Calculations on one W adatom on W(110) with substitutional Si at x = 0.25 in the first atomic layer with RPBE (remark: not checked against measurements; the added element's arrangement is assumed) yield a hopping barrier along the easiest diffusion direction of 1.309 eV and an exchange-mechanism migration barrier of the adatom at the surface of 0.502 eV.
Calculations on a single Mo adatom on Co(1 ML, pseudomorphic)/Cu(100) with RPBE (remark: not checked against measurements; the adatom is metastable, as it's lower once it enters or rearranges the surface; the added element's arrangement is assumed) yield a hopping barrier along the easiest diffusion direction of 0.688 eV and an exchange-mechanism migration barrier of the adatom at the surface of 0.389 eV.
With GGA-PBEsol, we obtain for a single ruthenium atom on the (100) face of tantalum (remark: the same calculation in r2SCAN+rVV10 missed its lab check on barriers) a hopping barrier along the easiest diffusion direction of 1.864 eV and an exchange-mechanism migration barrier of the adatom at the surface of 2.207 eV.
Calculations on a single Mo adatom on one layer of pseudomorphic Au on Ru(0001) with RPBE (remark: not checked against measurements; the added element's arrangement is assumed) yield a hopping barrier along the easiest diffusion direction of 0.116 eV and an exchange-mechanism migration barrier of the adatom at the surface of 0.378 eV.